DFT results

compound & symmetry & case & functional & remark & result \\
\hline
LiAlP2S6 & C2/c & at 600 K & r2SCAN+rVV10 & - & cubic forces at classical thermal displacements percent of harmonic 22; four phonon percent of heat carrying phonons scattering 13; tunnelling percent of conductivity 17 \\
monoclinic La1 N2 P1 & #15 & absolute temperature 600 K & DFT-r2SCAN & - & frequency below which heat is carried (50%) 54 cm-1; frequency below which heat is carried (90%) 193 cm-1 \\
trigonal ordered GaSe₀.₅S₀.₅ & #164 & absolute temperature 600 K & r2SCAN+rVV10 & - & median speed (heat carriers along the best direction) 2.0 km/s; median lifetime (heat carriers along the best direction) 15 ps \\
monoclinic O2 Sc1 Se1 Y1 & #11 & - & DFT-HSE06 & - & electronic permittivity 5.03; refractive index 2.24; birefringence 0.155; reflectance below the gap 0.147; electronic polarisability 11.8 Å³ per formula unit \\
trigonal Bi1 La1 O6 Sn1 & #163 & absolute temperature 300 K & DFT-r2SCAN & - & lattice thermal conductivity within one 100 nm grain (a) 4.5 W/(m K); lattice thermal conductivity within one 100 nm grain (b) 4.5 W/(m K); lattice thermal conductivity within one 100 nm grain (c) 3.6 W/(m K) \\
hexagonal Al1 Cd1 Gd3 S7 & #173 & - & DFT-HSE06 & - & electronic permittivity 6.27; refractive index 2.50; birefringence 0.024; reflectance below the gap 0.184; electronic polarisability 39.7 Å³ per formula unit \\
trigonal Ba1 O6 Pt1 Sb1 & #149 & - & DFT-r2SCAN & without LO-TO splitting & highest zone-center phonon frequency 653 cm-1 \\
hexagonal Ag2 Pd3 Sr1 & #191 & - & DFT-r2SCAN & - & superconducting temperature at other mu star (0.10) 0.00 K; superconducting temperature at other mu star (0.16) 0.00 K \\
ScHf5N6 & C2/m & - & DFT-r2SCAN & - & mean on site force constant (Sc) 195 N/m; mean on site force constant (Hf) 231 N/m; mean on site force constant (N) 206 N/m \\
tetragonal Ag2 B1 Ga1 Se4 & #82 & - & r2SCAN+SOC & - & undoped Seebeck coefficient (a, 900 K) -498 μV/K; undoped Seebeck coefficient (c, 900 K) -625 μV/K \\
tetragonal Ba4 Hf3 S10 & #139 & - & r2SCAN and r2SCAN+rVV10 & - & electronic permittivity 6.98; ionic permittivity 36.2; refractive index 2.64; birefringence 0.088; reflectance below the gap 0.203; electronic polarisability 69.4 Å³ per formula unit \\
rhombohedral Au1 F6 Ni1 & #148 & - & r2SCAN+U & - & volume 12.5 Å³/atom \\